formula & space group & case & theory & remark & result \\
\hline
NbPO₅ & P4/nmm & neutral missing niobium atom, supercell of 28 atoms & DFT (PBEsol) & - & total spin magnetic moment of the cell 5 Bohr magnetons; highest spin magnetic moment among all atomic sites 1.286 Bohr magnetons \\
Al₃Ga₂InN₆ & P3m1 & neutral missing aluminum atom (site 2 of 3), supercell of 36 atoms & DFT-LDA & doubtful: the moment doesn't fit the electron count, so bands are partly filled on this k-mesh & total spin magnetic moment of the cell 2.75 Bohr magnetons; highest spin magnetic moment among all atomic sites 0.595 Bohr magnetons \\
Al₃PAs₂ & P3m1 & neutral missing phosphorus atom, biaxially strained by +1.2% in the (0001) plane ({111} in cubic notation), cell of 24 atoms & DFT-LDA & doubtful: the moment doesn't fit the electron count, so bands are partly filled on this k-mesh & total spin magnetic moment of the cell 0.764 Bohr magnetons; highest spin magnetic moment among all atomic sites 0.045 Bohr magnetons \\
AlGa₂In₂P₅ & Cm & neutral gallium antisite on the phosphorus site (next to 2 Al, 1 Ga and 1 In), supercell of 30 atoms & DFT-LDA & doubtful & total spin magnetic moment of the cell 0.000 Bohr magnetons \\